## CuCoS2 [P21/m]
DFT (r2SCAN) results
electron effective mass at 5° from the normal to the ab plane: 0.49 mₑ
effective electron mass in the b direction: 0.56 mₑ
electron mass 5° off the a-axis: 0.65 mₑ

## Mg14FeAlO16 [Pmmm]
r2SCAN+U results
electron effective mass along a: 0.37 mₑ
effective electron mass in the b direction: 0.38 mₑ
electron m* (∥ c): 0.38 mₑ